DFT results

1. Br₂Cl₄Rb₂Te (No. 139): GGA-PBEsol hole effective mass (harmonic mean over directions) 1.233 m₀
2. KAlTe2 (Immm): DD-r²SCANH computed band gap Eg 2.64 eV
3. C₄HfSiZr₂ (No. 156): GGA-PBEsol hole effective mass (harmonic mean over directions) 1.171 m₀
4. AlCa₂CrF₁₀ (No. 2), under 3 GPa: r2SCAN meta-GGA highest spin magnetic moment among all atomic sites 2.839 μ_B
5. IrRu₅ (No. 65), (001) biaxial strain, ε = -1%: DFT-LDA N(E) within ~0.2 eV of EF 0.989 states/eV per atom
6. CoCuMo (No. 11): MACE-MPA-0 (machine-learned potential) atomic volume 12.5 Å³/atom
7. Al₄NbPt₂W₂ (No. 21), under 8 GPa: PET-OMAD-S (machine-learned potential) atomic volume 14.7 Å³/atom
8. Cr₂O₆ScV (No. 146): MACE-MPA-0 (machine-learned potential) (remark: not the ground state) compression modulus 192 GPa